First-principles data

Within DFT-PBEsol, Hg5S3Se2 (space group Cm) is found to have a ΔH_f of -0.20 eV atom⁻¹.
hexagonal Y2O2S (space group P-3m1) was studied in MACE-MPA-0 (machine-learned potential), where its atomic volume equals 16.7 Å³/atom.
Fe2Mn (space group Fmmm, orthorhombic) (biaxial ε_∥ = -1.5%, (001) plane) was studied in DFT-r2SCAN, where its theoretical band gap E_g equals 0.00 eV.
Within WC, an ultrathin sheet of Zr4SSe7 is found to have an EA of 5.23 eV.
Within DFT-PBE, TaSi5C6 (space group Pm, monoclinic) is found to have a ρ_calc of 4.878 g/cm3, a mean nearest-neighbour (NN) spacing of 1.912 angstrom, a unit-cell parameter a of 5.477 angstrom, a b of 3.136 angstrom, a unit-cell parameter c of 7.797 angstrom and a cell angle beta (conventional cell) of 90.02 degrees.
Within DFT-PBEsol, wurtzite ZnSe (space group P6_3mc, hexagonal) is found to have a ρ_calc of 5.354 g/cm3, a mean nearest-neighbour (NN) spacing of 2.440 angstrom, a unit-cell parameter a of 3.978 angstrom, a unit-cell parameter c of 6.535 angstrom and a mean distance between the selenium site and the 4 closest atoms of 2.441 angstrom. In experiments on ZnSe (P63mc), the density is 5.26 g/cm³ (wurtzite, 300 K) and a = 4.01, c = 6.54 Å (wurtzite).
In7P5As2 (space group C2, monoclinic) (C2 ordering, 52% unlike pairs) was studied in DFT-PBE (remark: doubtful: it includes the strain energy of another functional's geometry), where its ΔH_f equals -0.25 eV atom⁻¹.
AlGaN2 (space group Cm, monoclinic) (uniaxially strained by +0.5% along [010]) was studied in DFT (LDA), where its hole effective mass (harmonic mean over directions) equals 0.596 m_0.
Within r2SCAN+SOC, In2As4N3Sb3 (space group P3m1, trigonal) is found to have a density of states within about 0.4 eV of the Fermi energy of 0.404 states/eV per atom.
LuNaS2 (space group R-3m, rhombohedral) was studied in PET-MAD-S 1.6 (machine-learned potential) (remark: without LO-TO splitting), where its highest Γ-point phonon frequency equals 290 cm^-1.
HgSiNP (space group P-6m2) was studied in r2SCAN+rVV10 (remark: doubtful), where its Fermi velocity averaged over the Fermi surface equals 3.637 10⁵ m/s.
Within PET-OMAD-S (machine-learned potential), Mo3HfN4 (space group P-3m1, trigonal) is found to have a K_0 of 319 GPa.
Within PET-OMat-S (machine-learned potential), SbAuNiSn (space group P3m1) is found to have a min. optical phonon freq. at Γ (imag. as negative) of 72.81 cm^-1.
Within DFT-PBE, InScYN3 (space group I4mm, tetragonal) is found to have an atomic volume of 13.2 Å³/atom.
GaPt2Sb (space group Pmn2_1, orthorhombic) (biaxial ε_∥ = +2.4%, (001) plane) was studied in DFT-PBE, where its density of states within about 0.2 eV of the Fermi energy equals 0.273 states/eV per atom.
wurtzite InN (space group P63mc) (+1.5% biaxial strain in the (10-10) plane) was studied in DFT-PBEsol, where its unit-cell parameter c equals 5.802 angstrom, its ρ_calc equals 6.790 g/cm3, its mean nearest-neighbour (NN) spacing equals 2.165 angstrom, its minimum first-shell distance around In equals 2.165 angstrom, its distance from In to its farthest first-shell neighbor equals 2.181 angstrom and its out-of-plane strain ε_⊥ for the (10-10) orientation equals -1.335 %. In the lab, unstrained InN (hexagonal, P63mc) shows a = 3.533, c = 5.693 Å and a density of 6.88 g/cm³ (298 K).